Simulation summary

Task: estimate the LDA result for CdI2-type MgBr₂ (#164) (+0.5% (0001) biaxial strain) (remark: doubtful).
Answer: minimum optical phonon frequency ω_min at the Γ point (imaginary modes negative) 101.5 cm^-1

Task: estimate the GFN1-xTB (tight binding) result for ordered Hf₀.₂₅Ti₀.₇₅O₂ (#12) (-0.75% uniaxial deformation along [001]).
Answer: average volume per atom 9.7 Å^3/atom

Q: What does r2SCAN+D3(BJ) give for ZrPtS₄ (#10) (+0.75% (100) biaxial strain)?
A: The average volume per atom is 20.7 Å^3/atom.

Task: estimate the PBE0 result for GaTaC₂ (#186) (fixed GaVC₂ cell).
Answer: computed direct gap Eg,dir 2.506 eV

Task: estimate the PBE+SOC result for AgAl (#187) (+1% (0001) biaxial strain).
Answer: computed energy gap 0.00 eV

Task: estimate the MS2 result for WReS₄ (#187).
Answer: density of electronic states g(E) within roughly 0.2 eV on either side of the Fermi level 0.602 states/eV per atom

Q: What does revTPSS give for Ta₅NbN₆ (#25) (remark: doubtful: it includes the strain energy of another functional's geometry)?
A: The ΔHf is -1.20 eV atom⁻¹.

Task: estimate the PBEsol result for PbSiSb₂ (#156).
Answer: average volume per atom 31.9 Å^3/atom

Q: What does SevenNet-0+D3(BJ) (machine-learned potential) give for BiSbTe₃ (#160) (-1.5% uniaxial deformation along [112̄0])?
A: The average volume per atom is 32.3 Å^3/atom.

Task: estimate the PET-MAD-S 1.6 (machine-learned potential) result for Ag₇In₃ (#156).
Answer: average volume per atom 19.6 Å^3/atom

Q: What does r2SCAN give for Mo₃Al (#71)?
A: The density of electronic states g(E) within roughly 0.2 eV on either side of the Fermi level is 0.711 states/eV per atom and the mean Fermi velocity ⟨vF⟩ is 3.969 10⁵ m/s.

Task: estimate the SevenNet-0 (machine-learned potential) result for ordered HfVSi₁.₅Ge₀.₅ (#6) (+1.6% (001) biaxial strain).
Answer: strain energy Es 2.211 meV per atom and average of the two in-plane principal stresses (tension taken as positive) 1.292 GPa

Task: estimate the PBEsol result for Ca2CrNiO6 (P4/mmm).
Answer: net magnetic moment μ 0.08 μB per atom

Task: estimate the PBE result for TaP (#187).
Answer: average volume per atom 15.9 Å^3/atom

Q: What does SCAN give for LiZnN (#215) (remark: doubtful: it includes the strain energy of another functional's geometry)?
A: The energy relative to the F4̄3m ordering is 69.42 meV per atom.

Task: estimate the PBEsol result for a free-standing 2D crystal of PbO (uniaxial strain εxx = +1%, x ∥ shortest lattice vector).
Answer: ionisation energy 4.85 eV

Q: What does PBE give for AuAg₃ (#166)?
A: The density of electronic states g(E) within roughly 0.2 eV on either side of the Fermi level is 0.266 states/eV per atom and the mean Fermi velocity ⟨vF⟩ is 13.42 10⁵ m/s.

Task: estimate the MACE-MPA-0 (machine-learned potential) result for Au₃Ag₂Cu₂Al₂ (#156).
Answer: elastic modulus C11 170.9 GPa, elastic modulus C12 103.6 GPa, elastic modulus C13 88.39 GPa, elastic modulus C33 164.7 GPa and elastic modulus C44 7.39 GPa

Task: estimate the PBEsol result for Ca₂ZnO₂Cl₂ (#139).
Answer: average volume per atom 16.1 Å^3/atom

Q: What does SevenNet-0 (machine-learned potential) give for ordered Ge₀.₂₅Si₀.₇₅O₂ (#12) (-0.8% (001) biaxial strain)?
A: The strain energy Es is 1.698 meV per atom and the average of the two in-plane principal stresses (tension taken as positive) is -4.028 GPa.

Task: estimate the HSE06 result for Be₂C (#225).
Answer: computed direct gap Eg,dir 5.144 eV

Q: What does HSE06+D3(BJ) give for Ti₂Sn₃O₁₀ (#65) ([001]–[010] shear strain: +4.5%)?
A: The computed direct gap Eg,dir is 3.306 eV.

Task: estimate the PBE result for MnRh2O4 (Fd-3m).
Answer: me* 0.66 m0

Q: What does PBE give for DyNiB4 (I4/mmm)?
A: The lattice constant a is 7.526 Å and the length of lattice vector c is 8.509 Å.
Experimentally, it has a = 7.536, c = 8.522 Å (298 K).

Q: What does PBE+U give for Ca₂CrAs₂O₉ (#11)?
A: The net magnetic moment μ is 0.14 μB per atom.

Task: estimate the PET-OMat-S (machine-learned potential) result for ordered Zr₀.₂₅Ti₀.₇₅Si (#25).
Answer: ΔHf -0.53 eV atom⁻¹

Q: What does PBE give for ScIn₂GaO₆ (#146) (+2% (0001) biaxial strain)?
A: The average volume per atom is 12.4 Å^3/atom.

Task: estimate the PBE+D3(BJ) result for WPCl (#187).
Answer: lattice constant a 3.010 Å, length of lattice vector c 12.94 Å, calculated density 8.185 g/cm^3 and ⟨dNN⟩ 2.504 Å

Task: estimate the PBEsol result for CsRbSCl6 (I-4m2).
Answer: lattice constant a 7.078 Å, length of lattice vector c 10.01 Å, calculated density 3.068 g/cm^3 and ⟨dNN⟩ 2.589 Å

Q: What does PBEsol give for Hf₂ZrC₃ (#164)?
A: The density of electronic states g(E) within roughly 0.2 eV on either side of the Fermi level is 0.144 states/eV per atom, the free-carrier plasma energy averaged over all directions is 3.388 eV, the bare in-plane plasma frequency ωp,ab is 3.374 eV, the Drude plasma frequency for light polarized along c is 3.415 eV, the direction-averaged ρλ is 28.89 10⁻¹⁶ Ω m² and the ab-plane ρ × λ is 29.19 10⁻¹⁶ Ω m².

Task: estimate the Stillinger-Weber (force field) result for Cd₃SeTe₂ (#186) (remark: without LO-TO splitting).
Answer: highest optical phonon frequency at Γ 237 cm^-1

Q: What does PBE give for HfGe₄SiN₈ (#12) (-1.5% uniaxial deformation along [001])?
A: The computed energy gap is 1.04 eV.